Simulation summary

compound & symmetry & functional & result \\
\hline
Zn7Fe & Fm-3m, no. 225 & r2SCAN & Fe 3d contribution to N(EF) in states per eV per Fe atom 0.79; Zn 3d contribution to N(EF) in states per eV per Zn atom 0.008 \\
Ba3Mg2Sb4 & C2/m & r2SCAN+rVV10 & compression modulus 36 GPa \\
Ti2Pd3In & P-3m1 & r2SCAN & ε″ (interband, 0.5 eV) 97; ε″ (interband, 0.75 eV) 50; ε″ (interband, 1 eV) 29; ε″ (interband, 1.25 eV) 24; ε″ (interband, 1.5 eV) 20; ε″ (interband, 2 eV) 14 \\
K2ZrTeS2 & Cmcm & r2SCAN+rVV10 & number of 3p electrons per potassium atom in filled states 6.0; band center ε_3p − E_VBM of occupied K states -13.89 eV; number of 4d electrons per zirconium atom in filled states 2.7; number of 5s electrons per tellurium atom in filled states 1.8; band center ε_5s − E_VBM of occupied Te states -9.80 eV; number of 5p electrons per tellurium atom in filled states 4.8 \\
Al7Cu5Mg & Imm2, no. 44 & r2SCAN & C_abs/V of a small sphere in water (400–700 nm) 7.8 μm²/μm³; C_abs/V of a small sphere in water (700–1350 nm) 3.1 μm²/μm³ \\
SnZn6Ag6 & Immm, no. 71 & r2SCAN & N(EF) 0.25 per eV per atom \\
UGaRbCl6 & P-31c, no. 163 & r2SCAN+U & ΔEf -1.9 eV atom⁻¹ \\
Zn3Pd2Hf3 & P-62m, no. 189 & r2SCAN & hyperbolic spectral bandwidth Δ(ħω) 0.00 eV; mean imaginary part of the interband dielectric function from 800 to 2500 nm 37 \\
LiMnH4P4O14 & P-1 & r2SCAN+U+rVV10 & ΔEf -2.1 eV atom⁻¹ \\
Bi2AcNa3Se6 & C2/m, no. 12 & r2SCAN+rVV10 & average Bader volume of Na 9.8 Å^3; average Bader volume of Bi 23.7 Å^3; average Bader volume of Ac 25.4 Å^3; average Bader volume of Se 38.1 Å^3 \\
CaAg2TlCl8 & P2/m, no. 10 & r2SCAN+rVV10 & average QTAIM charge of Tl 1.37 e; average QTAIM charge of Ag 0.78 e; average QTAIM charge of Ca 1.60 e; average QTAIM charge of Cl -0.57 e \\
SnBaAs2 & I-42d, no. 122 & r2SCAN + SOC & r2SCAN Eg w/ SOC 0.64 eV \\
C13H16N4PtS4 & P-1 & r2SCAN+rVV10 & atomic volume 11 Å^3/atom \\
PuBi2YO8 & C2/m, no. 12 & HSE06 & calculated band gap 2.0 eV \\
Mg3RuRh2In3 & P-62m & r2SCAN & closest Ru–In contact distance 2.71 Å; closest Rh–In contact distance 2.74 Å; closest Mg–Rh contact distance 2.86 Å \\
ZrMnCs2Se4 & Fddd, no. 70 & r2SCAN+rVV10 & band center ε_4p − E_VBM of occupied Se states -1.77 eV \\
Ir3TmB2 & P6/mmm, no. 191 & r2SCAN & mean imaginary part of the interband dielectric function from 800 to 2500 nm 31 \\
ULi6S6 & R-3m, no. 166 & r2SCAN & E_hull 51 meV atom⁻¹; cohesion energy 3.97 eV atom⁻¹; crystal density 2.77 g cm⁻³; DFT+SOC formation energy -1.469 eV atom⁻¹ \\
Ga3Pd4La2 & Cmce, no. 64 & r2SCAN & ε″ (interband, 3 eV) 12; ε″ (interband, 5 eV) 8.4 \\
Mn2Y2C3 & C2/m, no. 12 & r2SCAN & electric field gradient Vzz at Y 9.94 ×10²¹ V/m²; quadrupole asymmetry parameter for yttrium 0.17; electric field gradient Vzz at Mn -4.10 ×10²¹ V/m²; quadrupole asymmetry parameter for manganese 0.10; absolute value of eQV_zz/h at the manganese nucleus 32.7 MHz; highest Mn NQR frequency 9.79 MHz \\
Sn3PtRh4La2 & P-4m2, no. 115 & r2SCAN & atomic volume 21 Å^3/atom \\
Cu2PdSr & Pmmn, no. 59 & r2SCAN & Cu–Cu nearest-neighbor distance 2.51 Å; closest Pd–Cu contact distance 2.53 Å; closest Sr–Cu contact distance 3.03 Å \\
Pt5MnGe & P4/mmm, no. 123 & r2SCAN & closest Pt–Ge contact distance 2.52 Å; closest Mn–Pt contact distance 2.77 Å \\
Au6Cu5Mg & Immm, no. 71 & r2SCAN & closest Cu–Au contact distance 2.65 Å; closest Mg–Au contact distance 2.75 Å \\